Computed values

1. ordered Cd$_{0.5}$Zn$_{0.5}$O (space group R3m), $\mathrm{V_{Zn}}$[0] center (site 2 of 2), 32-atom cell: PBEsol (remark: doubtful: the moment doesn't fit the electron count, so bands are partly filled on this k-mesh) net magnetic moment of the simulation cell (spin only) 1.774 Bohr magnetons, largest local magnetic moment (spin contribution) 0.288 Bohr magnetons
2. TiNb$_{5}$C$_{2}$N$_{4}$ (space group P1): PBEsol density of states N(E) averaged over approximately E$_{F}$ ± 0.4 eV 0.427 states/eV per atom
3. In$_{2}$Ga$_{3}$P$_{3}$As$_{2}$ (space group R3m), $\mathrm{V_{Ga}}$[0] center (site 3 of 3), 40-atom cell, from the pure elements: r2SCAN (remark: doubtful) formation energy 4.40 eV
4. WFePd$_{6}$ (space group P4/mmm): vdW-DF2 density of states N(E) averaged over approximately E$_{F}$ ± 0.4 eV 0.873 states/eV per atom, spin polarisation of the electronic states near the Fermi level -43.14 %, largest local magnetic moment (spin contribution) 3.124 Bohr magnetons
5. Ca$_{2}$Pb(100) slab (space group Pnma), 14.7 Å film: PBEsol surface formation energy 0.67 J/m2
6. Ti$_{7}$Rh (space group Immm): HSE06 density of states N(E) averaged over approximately E$_{F}$ ± 0.2 eV 0.824 states/eV per atom
7. ilmenite-type ZnSnO$_{3}$ (space group R$\bar{3}$), $\mathrm{Sc_{Zn}}$ center, 1 in 8: r2SCAN+rVV10 substitution energy E$_{sub}$ -4.17 eV
8. Nb$_{3}$WC$_{4}$(11$\bar{2}$0) slab (space group R$\bar{3}$m), 4.7 Å film: HSE12 (remark: doubtful: it includes the strain energy of another functional's geometry) surface formation energy 3.28 J/m2
9. D019 Mn$_{3}$Ge: LDA density of states N(E) averaged over approximately E$_{F}$ ± 0.4 eV 1.477 states/eV per atom, spin polarisation of the electronic states near the Fermi level -4.92 %, largest local magnetic moment (spin contribution) 2.054 Bohr magnetons [expt.: ordered moment = 2.4 μB (D0_19, for Mn, 77 K, composition Mn3.4Ge)]
10. Al$_{3}$As$_{2}$Sb (space group Pm), $\mathrm{V_{Sb}}$[0] center (site 1 of 2), 48-atom cell: HSE06 average outward relaxation of the first-neighbor shell around the defect -0.222 Å, largest displacement magnitude among host-lattice atoms 0.641 Å
11. CdI2-type VBr$_{2}$ (space group P$\bar{3}$m1): LDA (remark: not the ground state) cell volume per atom 23.5 Å³/atom
12. NbAuAl (space group P$\bar{6}$m2), $\mathrm{Au_{Nb}}$[0] center, 36-atom cell: HLE17 density of states N(E) averaged over approximately E$_{F}$ ± 0.4 eV 0.670 states/eV per atom
13. InGaSSe, Pb substituting for Ga in a sheet, 1 in 9: r2SCAN (remark: doubtful) CBM depth below vacuum 5.14 eV
14. FeNi$_{2}$(001) slab (space group Cmcm), 8.7 Å film: r2SCAN+rVV10 density of states N(E) averaged over approximately E$_{F}$ ± 0.2 eV 0.632 states/eV per atom, spin polarisation of the electronic states near the Fermi level -56.63 %, largest local magnetic moment (spin contribution) 3.316 Bohr magnetons
15. MgSc$_{3}$Fe$_{2}$ (space group P4/mmm): HSE12s theoretical band gap 0.00 eV
16. La$_{2}$Y$_{4}$Sn$_{3}$O$_{2}$(101) slab (space group I4/mmm), 4.6 Å film: MS1 workfunction 2.62 eV
17. Ga3Al2PAs4 (space group P1), neutral Al-on-As antisite (site 4 of 4), 30-atom cell: LDA theoretical maximum gap around the Fermi energy 0.467 eV, theoretical energy of the lowest unoccupied state relative to the highest occupied state 0.000 eV
18. Ca$_{2}$Zn$_{3}$Al(010) slab (space group Cm), 4.5 Å film: PBEsol density of states N(E) averaged over approximately E$_{F}$ ± 0.2 eV 0.713 states/eV per atom
19. wurtzstannite CZGeS: HSE06 theoretical maximum gap around the Fermi energy 1.831 eV, theoretical energy of the lowest unoccupied state relative to the highest occupied state 1.831 eV [expt.: band gap = 2.1 eV (orthorhombic)]
20. Hf$_{4}$AuZnC$_{2}$ (space group P$\bar{6}$m2), $\mathrm{Zn_{Hf}}$[0] center (site 1 of 2), 32-atom cell, from the pure elements: HSE06 (remark: doubtful: it includes the strain energy of another functional's geometry) formation energy 3.00 eV
21. Fe$_{2}$Co$_{3}$ (space group I4/mmm), $\mathrm{Ir_{Co}}$ center (8-fold site), 1 in 15: mBEEF (remark: doubtful: it includes the strain energy of another functional's geometry) substitution energy E$_{sub}$ 0.15 eV
22. Rb$_{2}$LaOsO$_{6}$(110) slab (space group Fm$\bar{3}$m), 12.1 Å film: HSE12s workfunction 3.86 eV
23. Hf2TiSiC4 (space group P3m1), Ta substituting for Ti, 1 in 4: MS-B86bl substitution energy E$_{sub}$ 0.42 eV
24. Te$_{2}$AsPS (space group C2/m): rVV10 bulk modulus 38 GPa